At the TASK level, near-interfacial V_O defect with one H atom added, a-HfO2 on a-SiO2 (1.5 Å into the a-SiO2 from interface 1) (remark: one site in one model; a metastable level in HSE06; the same calculation in HSE06 missed its lab check) shows a (+1/0) charge transition level above the VBM of amorphous HfO2 of 4.39 eV.
According to TASK, oxygen interstitial close to the amorphous HfO2/amorphous Al2O3 interface (a-Al2O3 side, 5.5 Å from interface 1, nearest neighbors 1 Al and 1 O (q = +1), 3 Al (q = -2)) (remark: one site in one model; the glass itself may hold the carrier; not converged with the cell's size; the same calculation in HSE06 missed its lab check) has a (0/-2) charge transition level above the VBM of amorphous HfO2 of 0.89 eV.